DFT results

We ran r2SCAN meta-GGA on PrSbO4 [P21/c] (remark: without LO-TO splitting) and found that its highest zone-center phonon frequency is 756 cm⁻¹.
We ran r2SCAN meta-GGA on high carnegieite (NaAlSiO4) (remark: has imaginary modes; without LO-TO splitting) and found that its highest zone-center phonon frequency is 1129 cm⁻¹.
We ran r2SCAN+rVV10 on Rb3PbCl5 [Pnma, orthorhombic] (remark: without LO-TO splitting) and found that its highest zone-center phonon frequency is 216 cm⁻¹.
When CaAg2SnSe4 [I222] is calculated with r2SCAN+rVV10 (remark: without LO-TO splitting), the highest zone-center phonon frequency is 244 cm⁻¹.
When BiMgO3 [P21/c, monoclinic] is calculated with r2SCAN meta-GGA (remark: has imaginary modes; without LO-TO splitting), the highest zone-center phonon frequency is 618 cm⁻¹.
When CaAl2C2 [P-3m1] is calculated with r2SCAN meta-GGA (remark: without LO-TO splitting), the highest zone-center phonon frequency is 596 cm⁻¹.
We ran r2SCAN+rVV10 on cubic cesium strontium chloride [Pm-3m, cubic] (remark: without LO-TO splitting) and found that its highest zone-center phonon frequency is 258 cm⁻¹.
We ran r2SCAN meta-GGA on La4PtO7 [C2/m, monoclinic] (remark: has imaginary modes; without LO-TO splitting) and found that its highest zone-center phonon frequency is 589 cm⁻¹.
When Ru2B3 [P63/mmc, hexagonal] is calculated with r2SCAN meta-GGA (remark: without LO-TO splitting), the highest zone-center phonon frequency is 723 cm⁻¹.
When BaCoOS [Cmcm, orthorhombic] is calculated with r2SCAN meta-GGA (remark: without LO-TO splitting), the highest zone-center phonon frequency is 619 cm⁻¹.
When InSe3 [P1, triclinic] is calculated with r2SCAN+rVV10 (remark: without LO-TO splitting), the highest zone-center phonon frequency is 251 cm⁻¹.
When GeRuSe [Pmn21, orthorhombic] is calculated with r2SCAN meta-GGA (remark: without LO-TO splitting), the highest zone-center phonon frequency is 291 cm⁻¹.
When CsNi(CN)2Br [I4/mmm, tetragonal] is calculated with r2SCAN meta-GGA (remark: without LO-TO splitting), the highest zone-center phonon frequency is 2217 cm⁻¹.
When Y4IrIn [F-43m, cubic] is calculated with r2SCAN meta-GGA (remark: without LO-TO splitting), the highest zone-center phonon frequency is 188 cm⁻¹.
We ran r2SCAN meta-GGA on Y2ScN3 [Immm, orthorhombic] (remark: has imaginary modes; without LO-TO splitting) and found that its highest zone-center phonon frequency is 538 cm⁻¹.
We ran r2SCAN+rVV10 on ordered Hg0.75Cd0.25Te [P-43m, cubic] (remark: without LO-TO splitting) and found that its highest zone-center phonon frequency is 146 cm⁻¹.